Simulation summary

In2CS (R3m) was studied in LDA (remark: without LO-TO splitting), where its highest zone-center phonon equals 548 cm⁻¹.